HfMgN2 [R-3m]
functional: DFT-r2SCAN
density: 8.54 g/cm³
formation energy with respect to competing phases: 13 meV/atom
cohesive energy of the solid: 6.08 eV/atom